Calculated properties

Q: What does HSE06 hybrid DFT give for a Ga vacancy near the interface of Al2O3 on In0.5Ga0.5As(110) (1.0 Å into the In0.5Ga0.5As from interface 1, the upper (110) face of In0.5Ga0.5As against Al2O3, at a site bonded to 3 As + 1 O) (remark: one site in one model; the defect moves or rebonds away from this site; includes a wider rearrangement of the stack; not converged with the cell's size; this method missed its lab check)?
A: The effective correlation energy U_eff at charge state +2 is -0.13 eV, the effective correlation energy U_eff at charge state +1 is 0.89 eV and the effective correlation energy U_eff at charge state 0 is -0.67 eV.

Task: estimate the HISS result for oxygen in place of carbon close to where SiO2 meets the polar surfaces of the 4H polytype of SiC (6.2 Å into the 4H-SiC from interface 2, the C face, (000-1), of 4H-SiC against SiO2, at a site bonded to 4 Si) (remark: one site in one model; the same calculation in HSE06 missed its lab check).
Answer: effective correlation energy U_eff at charge state +1 0.39 eV

Task: estimate the TASK result for the Ga_Si defect near the interface of SiO2 with the polar faces of Al0.25Ga0.75N (2.3 Å into the amorphous SiO2 from interface 1, the metal face, (0001), of Al0.25Ga0.75N against SiO2, at a site bonded to 4 O) (remark: one site in one model; includes a wider rearrangement of the stack; involves a charge at which the stack's own anions bond to each other; not converged with the cell's size; the same calculation in HSE06 missed its lab check).
Answer: effective correlation energy U_eff at charge state 0 -0.01 eV

Q: What does HISS give for O interstitial near the o-HfO2(100)/a-SiO2 interface (0.5 Å into the amorphous SiO2 from interface 1, bonded to 1 Hf + 1 O at charge +1, bonded to 1 Hf + 1 Si at charge -2) (remark: one site in one model; the same calculation in HSE06 missed its lab check)?
A: The effective correlation energy U_eff at charge state 0 is 0.37 eV and the effective correlation energy U_eff at charge state -1 is -0.88 eV.